- selenium (R-3, rhombohedral): r²SCAN+D3 density 4.79 g/cm³, energy above competing phases 25 meV/atom; vs measured: density 4.71 g/cm³ (rhombohedral Se6 (cyclohexaselenium), 293 K, X-ray density, X-ray diffraction)
- SrHfN2 (P4/nmm, tetragonal): DFT (r2SCAN) density 7.33 g/cm³, cohesive energy 6.05 eV/atom
- IrBr2F4 (C2/m, monoclinic): DFT (r2SCAN) density 5.66 g/cm³, energy above competing phases 15 meV/atom, cohesive energy 3.06 eV/atom, states at Fermi level 0.37 per eV per atom
- Be2B6N7 (R-3m, rhombohedral): DFT (r2SCAN) density 3.24 g/cm³, energy above competing phases 189 meV/atom, cohesive energy 6.34 eV/atom, states at Fermi level 0.06 per eV per atom